Computed values

formula	space group	case	functional	average Poisson strain [%]
hexagonal CdS	No. 186	-1.5% uniaxial strain along [0001]	DFT-PBEsol	0.478